compound  space group  method  remark  result
Ca6CuAu2Bi3  Immm  r²SCAN+D4  doubtful: it includes the strain energy of another functional's geometry  formation energy -0.8 eV/atom
Pb5CdS6  P-3m1  HSE06  doubtful  mean electron effective mass 0.26 m_e